DFT results

formula & system & method & m$_h$* (harmonic average over directions) [m_0] & E$_{strained}$ − E$_{unstrained}$ [meV/atom] & average of the two in-plane principal stresses (tension taken as positive) [GPa] & measured \\
\hline
wurtzite CdSe & biaxially strained by -2% in the (0001) plane & PBE+D3(BJ) & 0.174 & 5.765 & -1.623 & unstrained CdSe (P63mc): hole mass 0.6 m_e (density-of-states) \\